Computed values

We ran PET-MAD-S 1.6 (machine-learned potential) on monoclinic ScPS2 in Cm and found that its heat of formation is -1.34 eV atom⁻¹.
When NaCdSb in P63/mmc is calculated with r2SCAN, the heat of formation is -0.38 eV atom⁻¹.
We ran LDA on tetragonal Mg2Hg3O5 in I4/mmm (remark: doubtful: it includes the strain energy of another functional's geometry) and found that its heat of formation is -1.46 eV atom⁻¹.
We ran LDA on rhombohedral InGaTe2 in R3m and found that its heat of formation is -0.31 eV atom⁻¹.
We ran MS2 on Tl2FBr in R-3m (remark: doubtful: it includes the strain energy of another functional's geometry) and found that its heat of formation is -1.12 eV atom⁻¹.
We ran LDA on K2TaNbO6 in Imm2 (remark: doubtful: it includes the strain energy of another functional's geometry) and found that its heat of formation is -2.98 eV atom⁻¹.
When orthorhombic TiVGaAl in Pmmm is calculated with MACE-MPA-0 (machine-learned potential), the heat of formation is -0.34 eV atom⁻¹.
When Pt2CuIn in I4/mmm is calculated with LAK, the heat of formation is -0.46 eV atom⁻¹.
When tetragonal Ta2NbRu2Cu in P4mm is calculated with PET-OMat-S (machine-learned potential) (remark: doubtful: it relaxed to a cell whose proportions differ from the given one's by over 8%), the heat of formation is -0.14 eV atom⁻¹.
We ran RPA@r²SCAN on PdNiCuGa in I-4m2 and found that its heat of formation is -0.40 eV atom⁻¹.
When Hg2Mg4S3Se3 in P3m1 is calculated with SevenNet-0 (machine-learned potential), the heat of formation is -0.91 eV atom⁻¹.
We ran SevenNet-0 (machine-learned potential) on tetragonal Rb2ZnO2 in I4/mmm and found that its heat of formation is -1.28 eV atom⁻¹.
When rhombohedral BaNi4O8 in R-3m is calculated with PBEsol, the heat of formation is -1.19 eV atom⁻¹.
We ran HSE06 on orthorhombic Mg2RuGa in Imm2 (remark: doubtful: it includes the strain energy of another functional's geometry) and found that its heat of formation is -0.27 eV atom⁻¹.
When triclinic AgSb2F12 in P-1 is calculated with rVV10, the heat of formation is -2.06 eV atom⁻¹.
When Z phase (TaCrN) is calculated with RPA@r²SCAN, the heat of formation is -0.85 eV atom⁻¹.
When orthorhombic Ta3Nb3Ir2 in Pmm2 is calculated with PBEsol, the heat of formation is -0.45 eV atom⁻¹.
We ran HSE06 on cubic Ta6SeS in Pm-3 and found that its heat of formation is 0.00 eV atom⁻¹.
We ran r²SCAN+D3(BJ) on trigonal Ga2H2IBr3 in P3m1 and found that its heat of formation is -0.15 eV atom⁻¹.
When Ag4Al in C2/m is calculated with PET-MAD-S 1.6 (machine-learned potential), the heat of formation is 0.00 eV atom⁻¹.
We ran HSE06 on hexagonal CaAuB in P-6m2 (remark: doubtful: it includes the strain energy of another functional's geometry) and found that its heat of formation is -0.01 eV atom⁻¹.
We ran PBEsol on rhombohedral MgIn2HfO6 in R3 and found that its heat of formation is -2.38 eV atom⁻¹.
When LaY3Ni4 in Cm is calculated with LAK (remark: doubtful: it includes the strain energy of another functional's geometry), the heat of formation is -0.25 eV atom⁻¹.
When hexagonal Nb4InZnC2 in P-6m2 is calculated with MACE-MPA-0 (machine-learned potential), the heat of formation is -0.42 eV atom⁻¹.
We ran r²SCAN+SOC on Y2PtTe in R-3m and found that its heat of formation is -1.44 eV atom⁻¹.
When rhombohedral BaSrTe2 in R3m is calculated with PET-MAD-S 1.6 (machine-learned potential), the heat of formation is -2.06 eV atom⁻¹.
We ran vdW-DF on cubic RuPtZnAl in F-43m and found that its heat of formation is -0.63 eV atom⁻¹.
We ran MS2 on hexagonal Ru3Ir in P-6m2 and found that its heat of formation is -0.03 eV atom⁻¹.
We ran MACE-MPA-0 (machine-learned potential) on tetragonal AgRh2Si in P4/mmm and found that its heat of formation is -0.47 eV atom⁻¹.
We ran r²SCAN+rVV10 on trigonal Ti5VC6 in P-3m1 and found that its heat of formation is -0.99 eV atom⁻¹.
When rhombohedral AuSbF6 in R-3 is calculated with PBEsol, the heat of formation is -1.73 eV atom⁻¹.
When AgHgPO4 in Pc is calculated with PBEsol, the heat of formation is -1.25 eV atom⁻¹.